Computed values

We ran rev-vdW-DF2 on Mo(N(CH3)2)2 adsorbed on Mo/Si-terminated tetragonal MoSi2(110) and found that its q_Bader(ads) is -0.58 e, its work function shift on adsorption at 1 adsorbate per 1.25 nm² is -0.87 eV and its upper end of the adsorbate's harmonic vibrational spectrum is 2989 cm-1. When oxygen vacancy in amorphous mixed In–W oxide, metal ratio In:W = 5:1 (mean over 6 sites with 4 In around the O site) is calculated with HSE (remark: a learned potential made the glass; not checked against measurements), the Ea,min (single vacancy hop, q = +2) is 0.64 eV. We ran r²SCAN+rVV10 on the band of the antisymmetric Si-H stretch of SiH3 bonded to Si (4 modes per cell) at the reacting site after the step Si2H6(g) → SiH3* + SiH3* (at the two atoms of one dimer (bare Si and bare Si)) on otherwise H-terminated Si₀.₇₅Ge₀.₂₅(001)-(2×1) (2.4 nm² cell) (remark: the product may have lower forms) and found that its lowest harmonic frequency in the band is 2205 cm-1 and its highest harmonic frequency in the band is 2213 cm-1. We ran r²SCAN+rVV10 on a wurtzite Al₀.₆₇Sc₀.₃₃N(0001) film sandwiched between Ti-terminated TiN(111) electrodes under short-circuit conditions (8 cation planes thick, ordered alloy with zigzag chains of the rarer cation, rock-salt TiN strained to fit the film, single domain, with Si in place of all the outermost cations at its top interface, polarized away from the top interface) (remark: the same calculation in HSE06 missed its lab check; the electrode is strained by up to 5.6%; an interface reacted; carriers spilled into the film in r2SCAN+rVV10, so barriers and fields reflect a pinned band edge, not the interface) and found that its electron barrier height for polarization directed away from the interface is -0.44 eV, its electron SBH at the interface on the head side of the polarization vector is 1.89 eV, its hole barrier Φh at the interface with negative bound polarization charge is 3.96 eV and its hole SBH at the interface on the head side of the polarization vector is 1.63 eV.